Simulation summary

1. hydroxylated α-cristobalite SiO2(101) (single silanols, 4.9 OH/nm²), C atom (in a molecule with no bond to the surface; bonded to 2 H, N and C; one of 3 alike) of intact adsorbed NEt3, surface concentration Γ = 0.61 nm⁻²: HSE06 ΔSCF on r2SCAN+rVV10 geometries (remark: its lab check passed, but had no case like this) C 1s binding energy (referenced to the vacuum level of the adsorbate-free surface, calibrated to one measured line) 291.56 eV
2. first transition state in the aqueous cleavage of the Si-Si bond of SiH(GeH3)(SiH3)-SiH3 (a cluster model of SiGe) by F⁻, 3 further explicit waters, etchant at 1 mol/L, associative path; at this point: Si-F forms: B3LYP-D4/C-PCM distance between the central Si and the leaving Si 2.339 angstrom, unsigned wavenumber of the imaginary mode 83 cm⁻¹, length of the forming Si–F bond 2.094 angstrom, ∠(incoming group···central atom–leaving group) 87 deg
3. hydrogenated amorphous carbon (a-C:H) with 36% H (modelled as C96H54), reaction C=C + H2O → C(OH)-CH of one molecule with one C=C bond, at the bond with the lowest transition state found: r2SCAN+rVV10 (remark: barely checked against measurements; the glass is a bond-switching model; probably about 0.2 eV too low, to judge by coupled cluster on molecules) energy barrier relative to the most stable pre-reaction complex at the bond 1.80 eV
4. amorphous In-Ga-Zn oxide (In:Ga:Zn = 3:2:1), O atom (bonded to 3 In; to 4 In without the defect; 2.37 Å from the defect) at an O vacancy holding one H (charge +1; as H on metal; the missing O was bonded to 2 In and 1 Zn; nearest metals In at 1.9 Å, Zn at 2.3 Å, In at 2.6 Å, Ga at 2.9 Å and Ga at 3.3 Å): LAK on r2SCAN geometries (remark: such values missed their lab check; a learned potential made the glass; includes a lasting rearrangement of the glass) electric quadrupole coupling constant C_Q of the O-17 nucleus 4.03 MHz
5. polar orthorhombic (Pca21) HfO2 with Gd on 12.5% of the cation sites and Ta on 12.5% of the cation sites, stress-free, one quasi-random Hf24Gd4Ta4O64 cell, single domain, axis 1 the long one and 3 along the polarization as counted from fluorite: PBEsol (remark: not checked against measurements) d33 piezoelectric coefficient -2.7 pm/V, d31 piezoelectric coefficient -3.7 pm/V, d32 piezoelectric coefficient -1.7 pm/V, d15 piezoelectric coefficient -3.2 pm/V, d24 piezoelectric coefficient 9.2 pm/V, d33,f piezo coefficient of a clamped thin film (c-axis direction) -4.44 pm/V
6. low-density a-InGaZnO4 model with ρ = 5.24 g·cm⁻³, O atom (bonded to 2 In and 1 Zn at 2.03 to 2.17 Å), pristine, quenched model 2: LAK on r2SCAN geometries (remark: such values missed their lab check; a learned potential made the glass) electric quadrupole coupling constant C_Q of the O-17 nucleus 3.83 MHz
7. gaseous 1,4-C6H4(NH2)2, name: 1,4-diaminobenzene: binary-encounter-Bethe (BEB) theory on Hartree-Fock orbitals with an ωB97M-V threshold (remark: not checked against measurements) total electron ionization cross section at 50 eV 16.4 Å², total electron ionization cross section at 70 eV 17.4 Å², total electron ionization cross section at 100 eV 17.0 Å², total electron ionization cross section at 200 eV 13.6 Å², total electron ionization cross section at 500 eV 8.00 Å², total electron ionization cross section at 1000 eV 4.86 Å²
8. Si-I, substitutional boron adjacent to an interstitial cobalt atom (B_Si–Co_i), charge 0, spin 1, about C3v symmetry, nucleus: Co with 1 B at 2.17 Å and 9 Si at 2.44 to 2.79 Å, part of the defect and with the most spin: HSE06 (remark: transition-metal guests' couplings missed their lab check; the orbital term is left out, and may be large) A_iso(⁵⁹Co) -129 MHz, ⁵⁹Co dipolar hyperfine term A_dip (A∥ = A_iso + 2A_dip) 5.96 MHz
9. C2 adsorbed on Cu(111): rev-vdW-DF2 nearest-neighbour C_ads–Cu_surf distance 1.93 angstrom, adsorbate C–C bond length 1.30 angstrom
10. Si in hcp Ru at the symmetric tilt grain boundary with boundary plane (10-13) and rotation axis [1-210], preferred segregation site, areal solute density 1/0.67 nm⁻²: r2SCAN closest Si-Ru separation at the solute atom 2.45 angstrom, Bader partial charge of the Si impurity atom 0.38 e, Si solute Voronoi volume 13.8 Å3
11. baddeleyite-type HfO2, nitrogen at the oxygen position (NO), O site with Hf coordination number 3 and average bond distance 2.08 Å, supercell moment 0 μB for charge +3, 1 μB for charge +2, metastable atomic arrangement for charge +3: DD-r2SCAN (remark: one charge is never the lowest (negative U); a lower electronic state was found; such values missed their lab check) E_rel (q = +3, from the q = +2 geometry) 1.27 eV, Huang–Rhys factor for lattice relaxation after the charge-state change +2 → +3, evaluated in charge state +3 34, effective mode energy in charge state +3, one-dimensional +3/+2 configuration coordinate 32 meV, E_rel (q = +2, from the q = +3 geometry) 1.53 eV, Huang–Rhys factor for lattice relaxation after the charge-state change +3 → +2, evaluated in charge state +2 39, effective mode energy in charge state +2, one-dimensional +3/+2 configuration coordinate 35 meV
12. gas-phase reaction ZrH(OMe)3 → ZrH(OMe)2 + OMe: PBE0-D3(BJ) initial-state Zr-O bond length for the ligand that is lost 1.913 angstrom, total Wiberg-Mayer bond index to the leaving ligand 1.01, reciprocal of the compliance constant of the bond that breaks 387 N/m, net charge on the dissociating ligand in the undissociated reactant from Bader analysis -0.64 e, electronic dissociation energy to unrelaxed fragments 514 kJ mol⁻¹
13. InCl3 adsorbate on a clean bixbyite In2O3(111) slab, coverage 0.56 × 10¹⁴ cm⁻², molecular state: r2SCAN+rVV10 (remark: not checked against measurements; counts from the monomer, though the vapour can be largely dimers) energy of adsorption, negative when adsorption is favorable -2.79 eV
14. OH on Se's site in free-standing monolayer 1T-SnSe2: rev-vdW-DF2 (remark: depends on the cell's size; not checked against measurements) formation energy when neutral (from O2 gas, H2 gas and solid Se) -2.18 eV
15. Al(N(CH3)2)I* and I* formation from Al(N(CH3)2)I2* on the Al3Sc(111) surface terminated by aluminum and scandium: harmonic transition-state theory on RPBE//rev-vdW-DF2 log10 k_fwd (s⁻¹) at 200 °C 11.1, log10 k_fwd (s⁻¹) at 300 °C 11.3, log10 k_fwd (s⁻¹) at 400 °C 11.5, log10 of the backward rate constant in site⁻¹ s⁻¹ at 300 °C and unit coverages 9.3, reactive sticking coefficient at 300 °C (log10) 0.0
16. decomposition of surface-bound C2H4 to surface-bound CH2CH and H on Mo(110) with 8.0 coadsorbed O atoms per nm², in-plane cell area 1.12 nm²: rev-vdW-DF2 (remark: not checked against measurements; the layer rearranges into a higher form than its reference, and a lower one may exist) reaction energy E_rxn, non-interacting separate adsorbates 0.11 eV
17. process e⁻ + CuF(OH) → CuF + OH⁻ (dissociative attachment, gas phase): B2GP-PLYP-D3(BJ)//ωB97X-D3(BJ) (remark: not checked against measurements; the double hybrid and the other functionals disagree) thermodynamic threshold energy at 0 K 0.46 eV
18. amorphous Si3N4 surface with 4.3 NH2 nm⁻² and 4.3 NH nm⁻², reaction Ru(dmbd)(CO)3 → Ru(dmbd)(CO)2* + CO (Ru(dmbd)(CO)3 = tricarbonyl(2,3-dimethylbutadiene)ruthenium) at a full inhibitor layer of acetylacetone (enol) (bound by Hacac + NH2* → C5H7O2* + NH3; 3.4 per nm²), 1.16 nm² periodic slab, gas held at 10 Pa: transition-state theory on r2SCAN+rVV10 (remark: not checked against measurements; a structure isn't fully relaxed; from a constrained structure, not a true saddle; its edge-sharing tetrahedra may be unusually reactive; one patch of a glass that a learned potential made; the slab has a lower form; with estimated vibrations) log₁₀ of the Arrhenius prefactor for the surface reaction starting from the adsorbed state, in s⁻¹, at 250 °C 14.2, log10 k_fwd (k_fwd in s⁻¹, adsorbed reactant) at 250 °C -59.7
19. amorphous ternary oxide containing indium and zinc in a mole ratio of 1 to 3, O atom (of those within 4 Å) whose 1s level changes most at an O vacancy holding two H (charge 0): r2SCAN (remark: such values missed their lab check; a learned potential made the glass; some sites include a lasting rearrangement of the glass) mean abs(C_Q) of ¹⁷O over 4 sites 4.30 MHz, smallest absolute ¹⁷O quadrupole coupling constant C_Q among 4 sites 3.39 MHz, maximum magnitude of the ¹⁷O quadrupolar coupling constant C_Q over 4 sites 5.01 MHz, SD (1σ) of abs(C_Q) for ¹⁷O over 4 sites 0.74 MHz
20. CHCHCCHCH adsorbed at the (011) face of PtSi with Si termination (axis convention b < a < c): RPBE//rev-vdW-DF2 (remark: the same calculation in rev-vdW-DF2 missed its lab check) E_f (vs. CH4(g), H2(g)) 6.98 eV
21. amorphous oxide with a metal composition of In:Ga:Zn = 1:4:1, H atom (of a hydroxyl; nearest O at 0.987 and 1.62 Å; its O has Ga at 1.94 Å (which has 5 O), In at 2.09 Å (5 O)) at interstitial H (charge +1; as a hydroxyl; nearest metals Ga at 2.4 Å, Ga at 2.6 Å, In at 2.6 Å, Ga at 2.8 Å and Ga at 2.9 Å): r2SCAN (remark: such values missed their lab check, which had only other elements; a learned potential made the glass; includes a lasting rearrangement of the glass) C_Q(²H) 0.216 MHz, quadrupolar asymmetry 0.12
22. MeNH2 adsorbed on bare C54-TiSi2(001), coverage 0.64 × 10¹⁴ cm⁻², molecular state: RPBE (remark: not checked against measurements; the thin slab distorts; the surface is metastable, as it has a lower form) energy of adsorption, negative when adsorption is favorable -0.85 eV
23. a-InGaZnO (In:Ga:Zn = 3:1:1) with one O atom replaced by N, O site originally coordinated by three In atoms at 2.09, 2.12 and 2.15 Å: DD-PBE0 (remark: a learned potential made the glass; not checked against measurements, and a related check on crystals missed; a single hole may be bound too weakly; one site in one model) effective correlation energy U 0.72 eV
24. a-In-Zn-O (In:Zn = 5:1) containing an H_i defect, defect charge -1, hydroxyl bridging Zn and In via its O, with bonds of 2.07 and 2.14 Å respectively, H to next O 1.79 Å: r2SCAN (remark: a learned potential made the glass; this method's wavenumbers just missed their lab check) ω(O-H), harmonic stretch 3147 cm⁻¹, oxygen–hydrogen bond length 0.994 angstrom, QB(H) 0.61 e
25. the gas-phase ligand exchange MoI4 + Al(CH3)3 → Mo(CH3)I3 + Al(CH3)2I: r2SCAN-D4 on a saddle from the learned potential OrbMol-v2 (remark: not checked against measurements; DFT didn't confirm this saddle) transition-state electronic energy relative to the separated reactants (triplet path) -25.5 kJ/mol
26. GaAs (F-43m) with Sn on 3.7% of the Ga sites (8.1×10²⁰ cm⁻³), periodic array of neutral dopants, at the undoped r2SCAN lattice, no spin-orbit coupling: HSE06 on r2SCAN geometries (remark: not checked against measurements) energy separation of the L valley from the lowest conduction band minimum in the undoped crystal 0.405 eV, dopant-induced change in the L-valley offset from the conduction band edge 0.007 eV
27. a rearranged form of hydroxylated hexagonal La2O3(0001), with OH, after replacing 2.5 OH per nm² by Cl, 1.20 nm² cell: r2SCAN+rVV10 valence band maximum of the slab's upper half relative to vacuum -5.90 eV, LUMO level of the upper half of the slab relative to vacuum -1.65 eV
28. an adatom of Au on free-standing monolayer SnS (puckered): HSE06 (remark: not checked against measurements) defect formation energy in the neutral charge state, with the Au chemical potential set by fcc Au 1.67 eV
29. rutile O2Ti, interstitial ruthenium atom (Ru_i): HSE06 (remark: a lower state may be missing; less sure for a partly filled d or f shell; an unsure finite-size correction; the host's gap is unsure; this method missed its lab check) (5+/6+) level relative to the valence band maximum 0.46 eV, (5+/6+) level's depth below the conduction band minimum 2.95 eV